DFT-HSE06 gives LaCuSn (space group P63mc, no. 186) (fixed LaAuSn cell) a lowest optical-branch frequency at the BZ center (negative for an imaginary mode) of 62.91 cm-1.
optB88-vdW gives 1T-PtS2 (space group P-3m1) (+3% biaxial strain in the (10-10) plane, other dimensions held) a lowest optical-branch frequency at the BZ center (negative for an imaginary mode) of 272.4 cm-1.
N12 gives cubic CdSe (space group F-43m, no. 216) (uniaxially strained by +3% along [110], zero transverse strain) a lowest optical-branch frequency at the BZ center (negative for an imaginary mode) of 150.2 cm-1.
DFT-r2SCAN predicts that TiReSn2S8 (space group C2/m) has a lowest optical-branch frequency at the BZ center (negative for an imaginary mode) of -35.35 cm-1.
PET-OMat-S+D3(BJ) (machine-learned potential) predicts that Rb2TlRhF6 (space group Fm-3m, no. 225) has a lowest optical-branch frequency at the BZ center (negative for an imaginary mode) of -74.73 cm-1.
HSE03 gives Ni2Cd3 (space group P-3m1) (on the lattice of Pd2Cd3) a lowest optical-branch frequency at the BZ center (negative for an imaginary mode) of 73.58 cm-1.
PET-OMAD-S (machine-learned potential) gives Y3Ru2Au (space group P4/mmm, no. 123) a lowest optical-branch frequency at the BZ center (negative for an imaginary mode) of 57.64 cm-1.
DFT-PBEsol gives GaAl3N4 (space group P-4m2, no. 115) (-1% (100) biaxial strain) a lowest optical-branch frequency at the BZ center (negative for an imaginary mode) of 182.5 cm-1, an isotropic average of the lattice thermal conductivity tensor at 300 K of 122.1 W/m·K, a basal-plane (⊥ c) lattice thermal conductivity at T = 300 K of 146.6 W/m·K, a lattice thermal conductivity parallel to c (300 K) of 73.05 W/m·K and an average lattice thermal conductivity of the isotopically pure crystal at 300 K of 126.7 W/m·K.